p(2×1)-O/Mo(110) (0.5 ML, threefold hollow), O atom (in CH3O3S; bonded to S, and to Mo of the surface) of reacted MeSO3H (split into CH3O3S (on Mo) and H (on O)), adsorbate coverage of 0.89 per nm² by r2SCAN+rVV10 (remark: other products may be lower) -> bond distance R(O–S) 1.49 angstrom, oxygen–molybdenum bond distance to the surface 2.31 angstrom, height relative to the topmost heavy atom of the surface before adsorption 1.0 angstrom
surface reaction CHCHCHCHCHCHCCH* + O* ⟶ CHCHCHCHCHCHCC* + OH* on the Cu(111) slab by rev-vdW-DF2 (remark: not checked against measurements) -> ΔE of reaction with adsorbates at infinite separation -0.29 eV
surface decomposition of MoO2Br* to MoOBr* + O* on the Si termination of tetragonal-phase MoSi2(112) by r2SCAN+rVV10//rev-vdW-DF2 (remark: this method puts whole depositions too far uphill; the surface itself rearranges) -> ΔE of reaction with adsorbates at infinite separation -0.12 eV
gas-phase ion-pair formation e⁻ + Ni(OMe) → Ni⁺ + OCH3⁻ + e⁻ by CCSD(T)//ωB97X-D3(BJ) (remark: not checked against measurements; spin-contaminated) -> minimum energy thermochemically required for the reaction at 0 K 8.93 eV
a-SiO2 (4.1 OH/nm²), reaction [C6H5O3P]H* + MoCl5 → [C6H5O3P]MoCl4* + HCl at a full inhibitor layer of phenylphosphonic acid (bound by PhPO3H2 + OH* → PC6H6O3* + H2O; 3.4 per nm²), simulation cell cross-section 1.45 nm² by HSE06-D3(BJ)//r2SCAN+rVV10 (remark: not checked against measurements; a chelated product may be lower; one patch of a glass that a learned potential made; the slab has a lower form) -> E(separated products) − E(separated reactants) 0.75 eV
OH-covered wurtzite CoO(0001) (5.7 bridging OH/nm²) as a model for the native oxide on Co, reaction C6H6N* + H* → aniline at a full inhibitor layer of aniline (bound by aniline + OH* → C6H6N* + H2O; 3.6 per nm²), simulation cell cross-section 1.40 nm² by r2SCAN+rVV10 -> dTS(H–N) of the bond formed in the reaction 1.34 angstrom, O–H separation at the saddle point for the bond that breaks 1.21 angstrom, N–Co separation at the saddle point for the bond that breaks 2.08 angstrom, lower limit on the imaginary-mode wavenumber at the TS 1108 cm^-1, ZPE correction to Ea -0.09 eV
H-loss channel forming H2NO⁻ in DEA to gaseous NH2OH, parent molecule: hydroxylamine by B2GP-PLYP-D3(BJ)//ωB97X-D3(BJ) (remark: not checked against measurements) -> minimum energy thermochemically required for the reaction at 0 K 2.99 eV
O-site F in amorphous In-Zn mixed oxide ([In]:[Zn] = 1:5), replacing O that was bonded to Zn at 1.95, 1.96, 1.96 and 2.01 Å, Fermi energy at the conduction band edge, with respect to ½F2 and ½O2 by DD-PBE0 (remark: a learned potential made the glass; not checked against measurements; one site in one model; includes a lasting rearrangement of the glass) -> E_form, charge state -1 1.57 eV
free pair of neutral nitrogen and lead atoms, lowest state found, impact parameter b = 0, vs. Ecm by scalar-relativistic ωB97M-V (remark: not checked against measurements) -> classical turning point at 1000 eV 0.4873 angstrom, classical turning point at 3000 eV 0.3251 angstrom
Ge(100)-(2×1), with one OH and one H on each dimer, and every OH on the same side of the row, band of the skeletal bend at Mo bonded to Cl and three O (the higher in wavenumber of 2 such; one mode per cell) at the reacting site after the step O-H* + MoO2Cl2 → O-MoO2Cl* + HCl, 1.3 nm² cell by rev-vdW-DF2 (remark: the product may have lower forms) -> ω_harm 352 cm^-1
BN (F-43m), nitrogen vacancies, q = +1, n_def = 1 × 10²⁰ cm⁻³, no scattering by free carriers by HSE06 (partly with r2SCAN force constants) + T-matrix and Boltzmann transport (remark: the same calculation in r2SCAN missed its lab check on dopants that give free carriers; the defect's scattering is probably a little low; from a small supercell, whose images affect the defect strongly; a lower structure may have been missed; this charge state may not be the stable one) -> κ_lat at room temperature with boundary scattering (L = 20 nm) 55.5 W/(m K), κ_lat at room temperature with boundary scattering (L = 100 nm) 130 W/(m K), κ_lat at room temperature with boundary scattering (L = 1000 nm) 248 W/(m K)
zinc blende AlP (F-43m), W_{Al} defect, defect charge +1, spin magnetic moment 2 μB by r2SCAN + T-matrix (remark: not checked against measurements; the defect's scattering is probably a little low; a weak resonance can come from the cell's size; leaves out scattering by the defect's spin or reorientation) -> resonance frequency for phonon scattering 2.3 THz
H interstitial near the amorphous Al2O3/bixbyite In2O3(001) interface, distance to interface 2 = 4.9 Å, in a-Al2O3, CN(O) = 1 at q = +1, CN(Al) = 2 at q = -1 by TASK (remark: one site in one model; the same calculation in HSE06 missed its lab check) -> U_eff = E(q+1) + E(q−1) − 2E(q) at q = 0 -2.98 eV
Mo6AgTe6 (C2/m), crystal structure from r²SCAN, cell edges b, c, a in order of increasing length by LAK + Boltzmann transport with a constant relaxation time (remark: the same calculation in r2SCAN missed its lab check on Hall coefficients for a constant mean free path; without dispersion, so weakly bound layers or chains may lie too far apart; the mean Hall coefficient's sign depends on the scattering that is assumed; so anisotropic that a polycrystal's value can lie far from the mean) -> ordinary RH at 295 K (low-field limit, directional average, negative if electron-like) -2.60 ×10⁻¹⁰ m³/C
rhombohedral AlF3, Mg_{i} defect by DD-RSH-CAM (remark: the guest may have taken a host atom's site) -> distance between Mg and its nearest neighbor F in the 0 charge state 1.83 angstrom
surface decomposition of SiCl3F* to SiCl3* + F* on the Si termination of CoSi2(111) by harmonic transition-state theory on optB88-vdW//rev-vdW-DF2 (remark: the same calculation in rev-vdW-DF2 missed its lab check on barriers) -> log10 of the rate constant of the forward reaction in s⁻¹ at 200 °C -1.3, log10 of the rate constant of the forward reaction in s⁻¹ at 300 °C 1.0, log10 of the rate constant of the forward reaction in s⁻¹ at 400 °C 2.7, log10 of the reverse reaction rate per site in s⁻¹ at unit coverages and 300 °C -2.7, log10 γ at 300 °C, γ = reaction probability per gas-surface collision -11.1
Sn_S in a puckered SnS single layer without substrate by rev-vdW-DF2 (remark: such values missed their lab check) -> transition level ε(+/0) measured from the VBM 0.39 eV, transition level ε(+/0) measured down from the CBM 1.12 eV, (+1/0) transition level referenced to vacuum -4.40 eV, transition level ε(0/-) measured from the VBM 1.12 eV, transition level ε(0/-) measured down from the CBM 0.39 eV, (0/-1) transition level referenced to vacuum -3.67 eV
bare Ta(110), Cl atom (bonded to 3 Ta of the surface; Cl-surface Ta 2.52 to 2.63 Å; one of 2 alike) of reacted AlCl3 (split into Al (on Ta) and 3 × Cl (on Ta)), coverage 0.81 per nm² by r2SCAN ΔSCF on r2SCAN+rVV10 geometries (remark: not checked against measurements; other products may be lower) -> Cl 2p3/2 binding energy plus the adsorbate-free surface's work function minus the 2p3/2 binding energy of Cl bonded to Al in gaseous AlCl3 -2.03 eV, initial-state contribution to the Cl 2p3/2 core-level shift relative to Cl bonded to Al in gas-phase AlCl3, with the work function of the adsorbate-free surface added 1.25 eV, core-hole screening part of the Cl 2p3/2 CLS relative to Cl bonded to Al in an isolated AlCl3 molecule, with the pre-adsorption surface work function added to the binding energy -3.28 eV
the (010) surface of antipolar orthorhombic (Pbca) ZrO2, long axis a, with water at a chemical potential of -1.0 eV from a free molecule's energy at 0 K, lowest termination found by r2SCAN+rVV10 (remark: this method missed its lab check) -> surface energy 1.17 J/m²
amorphous In-Zn-O with In:Zn = 1:2, O atom (bonded to 2 In and 2 Zn; 3.55 Å from the defect) at an O vacancy holding one H (charge +1; as H on metal; the missing O was bonded to 1 In and 2 Zn; nearest metals Zn at 1.9 Å, In at 2.0 Å, Zn at 2.0 Å, In at 3.2 Å and Zn at 3.3 Å) by DFT (r2SCAN) (remark: such values missed their lab check; a learned potential made the glass) -> ¹⁷O quadrupolar coupling constant C_Q 5.29 MHz, EFG tensor asymmetry 0.45
the aqueous cleavage of the Si-N bond of Si(NH2)(OH)2-NH2 (a cluster model of silicon nitride) by F⁻, 3 further explicit waters, etchant at 1 mol/L, associative path by LC-ωPBE-D3(BJ)/SMD//B3LYP-D4 (remark: this method missed its lab check; ωB97M-V's Si-N barriers are far below those from measured etch rates) -> Gibbs energy of activation at 25 °C taken as the largest increase from the reactants or any preceding minimum 65.8 kJ/mol, log10 of the Eyring rate constant per bond (s⁻¹) at 25 °C and 1 M etchant 1.3
single In atom on Se-deficient freestanding monolayer 1T-PtSe2, one Se atom removed from the top surface by rev-vdW-DF2 on r2SCAN+rVV10 geometries (remark: the same calculation in r2SCAN+rVV10 missed its lab check; may not be converged) -> binding energy at the global-minimum site with respect to the free atom, positive if bound 2.54 eV, relative energy of the deepest site (zero: adatom on pristine sheet) -0.88 eV
[In(H2O)6]³⁺(aq) + C3H4N2(aq) ⇌ [In(C3H4N2)(H2O)5]³⁺(aq) + H2O, ligand, in any protonation state: imidazole by LC-ωPBE-D3(BJ)/SMD//B3LYP-D4 with no outer waters (remark: the same calculation in ωB97M-V/SMD missed its lab check; the method's mean absolute error on like measurements is 8.8 log units) -> base-10 logarithm of the binding constant K at 25 °C 7.8
Si(110), with one H on each top Si atom, etch step (*Si)(*SiH)2SiH + HCl(g) → (*Si)(*SiH)2SiCl + H2(g) (HCl replacing H), 1.25 nm² cell by rev-vdW-DF2//r2SCAN+rVV10 (remark: not checked against measurements) -> adsorption energy E_ads before reaction (negative = exothermic) -0.14 eV, net energy change from isolated reactants to isolated products -0.85 eV, reaction energy from separated reactants to adsorbed products -0.10 eV